First-principles data

| Formula | Symmetry | System | Functional | Result |
|---|---|---|---|---|
| Mg3ZnO4 | Pmmm | under biaxial strain of -1% in the (100) plane | DFT-PBEsol | longest O–neighbour distance in the first coordination sphere 2.133 Å; εzz (z normal to the (100) plane) 0.554 % |
| KAsHf2O6 | Amm2 | at 6 gigapascals | DFT (r2SCAN) | longest O–neighbour distance in the first coordination sphere 2.210 Å; volume change -3.586 % |
| CuNbO3 | C2/m | uniaxial strain ∥ [100]: +4.5% | hybrid DFT (HSE06) | longest O–neighbour distance in the first coordination sphere 2.068 Å; mean ε_trans -1.006 % |
| AuSb3O6 | P2/m | at 15 gigapascals | DFT-PBEsol | longest O–neighbour distance in the first coordination sphere 2.347 Å; volume change -14.45 % |